First-principles data

- La2BeSiO6(211) slab (space group Fm-3m): DFT (r2SCAN) surface energy γ 0.97 J/m^2